Simulation summary

formula	space group	functional	result
NdZn₂Si₂	I4/mmm, tetragonal	DFT-r2SCAN	ρ 6.09 g cm⁻³; energy relative to the most stable decomposition products 65 meV per atom; Fermi-level density of states 0.31 per eV per atom
ordered Mg₀.₁₂₅Zn₀.₈₇₅Se	F4̄3m, cubic	DFT-HSE06	volume per atom 23.6 Å³/atom